First-principles data

We ran LAK on r²SCAN geometries on an O atom (bonded to 1 In and 2 Zn; 3.22 Å from the defect) at interstitial H (charge -1; as H on metal; nearest metals Ga at 1.7 Å, Zn at 1.7 Å, Ga at 2.4 Å, In at 2.9 Å and In at 2.9 Å) in amorphous In-Ga-Zn-O (In:Ga:Zn = 3:2:1) (remark: such values missed their lab check; a learned potential made the glass; usually not the lowest form at this charge) and found that its NQCC C_Q for ¹⁷O is 5.36 MHz.

We ran LAK on r²SCAN geometries on an O atom (bonded to 3 Ga; 3.03 Å from the defect) at an O vacancy holding one H (charge -1; as H on metal; the missing O was bonded to 3 Ga; nearest metals Ga at 1.5 Å, Ga at 1.5 Å, Ga at 1.8 Å, Ga at 3.3 Å and Ga at 3.5 Å) in amorphous Ga-Zn oxide (Ga:Zn = 5:1) (remark: such values missed their lab check; a learned potential made the glass; metals trap two of the electrons) and found that its NQCC C_Q for ¹⁷O is 3.62 MHz.